DFT results

Q: What does SevenNet-l3i5 (machine-learned potential) give for La substituting for Y in Y3Ni2AuIn3 (space group P31m) (1 in 9)?
A: The substitution energy E_sub is 0.09 eV.

Task: estimate the PET-OMAD-S (machine-learned potential) result for a Hg substitutional on Cd in Cu₂CdGeSSe₃ (space group P1) (sublattice concentration 1/5).
Answer: substitution energy E_sub 0.71 eV